Simulation summary

- ordered HgS0.5Te0.5 [P4/nmm], 3 GPa: r²SCAN+rVV10 electronic DOS in a window of about ±0.2 eV centered on the Fermi energy 0.463 states/eV per atom
- delta2-molybdenum mononitride, uniaxial [1-100] strain of +2%: DFT-PBEsol electronic DOS in a window of about ±0.2 eV centered on the Fermi energy 0.463 states/eV per atom, average Fermi velocity 6.955 10⁵ m/s
- TlGaBi2 [P4/mmm]: rev-vdW-DF2 (remark: doubtful: the k-mesh, or the interpolation on it, may be too coarse) electronic DOS in a window of about ±0.2 eV centered on the Fermi energy 0.449 states/eV per atom, average Fermi velocity 6.287 10⁵ m/s
- Ti2IrCo2Al [Amm2], +1.5% (100) biaxial strain: DFT-PBEsol electronic DOS in a window of about ±0.2 eV centered on the Fermi energy 0.750 states/eV per atom, elastic strain energy 3.810 meV per atom, mean in-plane normal stress in the tension-positive convention 3.324 GPa
- MgNb3 [Pm-3n]: DFT-PBE electronic DOS in a window of about ±0.2 eV centered on the Fermi energy 1.503 states/eV per atom
- PdAu [R-3m], +1% (0001) biaxial strain, out-of-plane dimension fixed: vdW-DF-cx electronic DOS in a window of about ±0.2 eV centered on the Fermi energy 0.619 states/eV per atom, average Fermi velocity 5.178 10⁵ m/s, elastic strain energy 3.740 meV per atom, mean in-plane normal stress in the tension-positive convention 3.667 GPa
- ordered CoP0.5As0.5 [Pmc2_1]: DFT-PBE electronic DOS in a window of about ±0.2 eV centered on the Fermi energy 0.556 states/eV per atom
- molybdenum phosphide [P-6m2], +3.6% (0001) biaxial strain: DFT-r2SCAN electronic DOS in a window of about ±0.2 eV centered on the Fermi energy 0.489 states/eV per atom, average Fermi velocity 5.222 10⁵ m/s, elastic strain energy 43.11 meV per atom, mean in-plane normal stress in the tension-positive convention 12.67 GPa
- Zr5CN4 [R-3m], 2 GPa: DFT (LDA) electronic DOS in a window of about ±0.2 eV centered on the Fermi energy 0.319 states/eV per atom
- BaPd2Bi2 [P4/mmm]: LAK electronic DOS in a window of about ±0.2 eV centered on the Fermi energy 0.430 states/eV per atom
- AuAl2 [Fm-3m], on the lattice of AuIn2: DFT-r2SCAN electronic DOS in a window of about ±0.2 eV centered on the Fermi energy 0.344 states/eV per atom, average Fermi velocity 10.74 10⁵ m/s
- Nb2SiC [P4/mmm], +1% biaxial strain in the (001) plane: PBE+SOC electronic DOS in a window of about ±0.2 eV centered on the Fermi energy 0.540 states/eV per atom, average Fermi velocity 5.516 10⁵ m/s
- Pt3Cu [Pmmm]: PW91 electronic DOS in a window of about ±0.2 eV centered on the Fermi energy 1.388 states/eV per atom
- ThPt2Ge2 [P4/nmm], +2% (001) biaxial strain, out-of-plane dimension fixed: DFT-r2SCAN electronic DOS in a window of about ±0.2 eV centered on the Fermi energy 0.387 states/eV per atom, elastic strain energy 14.88 meV per atom, mean in-plane normal stress in the tension-positive convention 5.970 GPa
- CaY2CrO6 [R-3]: BLYP electronic DOS in a window of about ±0.2 eV centered on the Fermi energy 0.562 states/eV per atom, spin polarization near EF 100 %, maximum local spin moment 1.883 Bohr magnetons
- Mn2CoAgSb2 [R3m]: DFT-PBEsol electronic DOS in a window of about ±0.2 eV centered on the Fermi energy 0.337 states/eV per atom, spin polarization near EF 70.36 %, maximum local spin moment 3.808 Bohr magnetons